DFT results

Cs2Ga2Sb2O7 (P-3m1); r2SCAN shifted to the HSE06 gap; lowest photon energy with direct absorption coefficient α_dir ≥ 1 μm⁻¹: 4.76 eV; computed absorption onset energy minus bandgap: 0.10 eV; lowest photon energy with direct absorption coefficient α_dir ≥ 10 μm⁻¹: 4.84 eV; coefficient of direct absorption for 589 nm light: 0.00 per μm; ideal PCE at 0.5 μm absorber thickness (direct transitions only): 0.0 %
Ac1 Br6 Na2 Tl1 (R3); r2SCAN+rVV10 shifted to the HSE06 gap; lowest photon energy with direct absorption coefficient α_dir ≥ 1 μm⁻¹: 4.99 eV; computed absorption onset energy minus bandgap: 0.01 eV; lowest photon energy with direct absorption coefficient α_dir ≥ 10 μm⁻¹: 5.27 eV; coefficient of direct absorption for 589 nm light: 0.00 per μm; ideal PCE at 0.5 μm absorber thickness (direct transitions only): 0.0 %
TlY(SO4)2 (C2/m); r2SCAN shifted to the HSE06 gap; lowest photon energy with direct absorption coefficient α_dir ≥ 1 μm⁻¹: 6.97 eV; computed absorption onset energy minus bandgap: 0.19 eV; lowest photon energy with direct absorption coefficient α_dir ≥ 10 μm⁻¹: 7.13 eV; coefficient of direct absorption for 589 nm light: 0.00 per μm; ideal PCE at 0.5 μm absorber thickness (direct transitions only): 0.0 %
Ag1 F6 Li1 Si1 (P3̄1c); r2SCAN shifted to the HSE06 gap; lowest photon energy with direct absorption coefficient α_dir ≥ 1 μm⁻¹: 6.09 eV; computed absorption onset energy minus bandgap: 0.69 eV; lowest photon energy with direct absorption coefficient α_dir ≥ 10 μm⁻¹: 9.09 eV; coefficient of direct absorption for 589 nm light: 0.00 per μm; ideal PCE at 0.5 μm absorber thickness (direct transitions only): 0.0 %